Formula & System & Functional & Remark & Result \\
\hline
the reaction N2H4* → NH2NH* + H* on Mo(110) precovered with 3.6 PF3 per nm² & 1.12 nm² cell & rev-vdW-DF2 & this method missed its lab check on clean surfaces' barriers; the barrier may be too high, as the path starts above the reactants' lowest state & reaction barrier measured from the adsorbed reactant 0.88 eV; reverse activation barrier from the separately adsorbed products 1.87 eV; transition-state destabilisation relative to the clean surface, both energies referenced to the gas (positive = less stable) -0.35 eV \\
CH3OH* dissociation to CH2OH* + H* on C2H5/Ru(10-15) with 5.9 C2H5 species/nm² & 1.35 nm² cell & RPBE//rev-vdW-DF2 & the layer has a lower arrangement that the search missed; the barrier may be too high, as the path starts above the reactants' lowest state; the layer rearranges into a higher form than its reference, and a lower one may exist; the search may have missed a lower arrangement of the layer; the reactant is unbound in this method, so this means little & reaction barrier measured from the adsorbed reactant 1.47 eV \\
splitting of chemisorbed AlH2F into adsorbed AlH2 and a fluorine adatom on Al-terminated NiAl(100) & - & RPBE//rev-vdW-DF2 & - & reaction barrier measured from the adsorbed reactant 0.55 eV; energy of the activated complex relative to the reactant in the gas phase -1.63 eV \\
the reaction (CH3)2NNH2* → CH3N(CH3)NH* + H* on Pt(111) & - & RPBE//rev-vdW-DF2 & - & reaction barrier measured from the adsorbed reactant 1.17 eV; energy of the activated complex relative to the reactant in the gas phase 0.56 eV \\
reaction Rh(CH2CHCHCH2)(Cp)* → Rh(Cp)* + CH2CHCHCH2* on Rh(111) & - & RPBE//rev-vdW-DF2 & an adsorbate's ring lies on the surface, and has nearly left its metal; DFT didn't follow the whole path & reaction barrier measured from the adsorbed reactant 0.57 eV \\
elementary step CHN(CH)CHCHN* → CHN(C)CHCHN* + H* at the Co/Si-terminated (110) surface of CoSi2 & - & RPBE//rev-vdW-DF2 & - & reaction barrier measured from the adsorbed reactant 0.98 eV \\
splitting of chemisorbed CH3N(CH2)CH2 into adsorbed CH3N(CH)CH2 and a hydrogen adatom on Al-terminated Ni2Al3(10-11) & - & optB88-vdW//rev-vdW-DF2 & the same calculation in rev-vdW-DF2 missed its lab check & reaction barrier measured from the adsorbed reactant 1.26 eV \\
the reaction cyclo[C(CH2C)CHCHCHCH]* → CHCHCHCHCCH2C* on Ir(100) & - & RPBE//rev-vdW-DF2 & - & reaction barrier measured from the adsorbed reactant 1.13 eV \\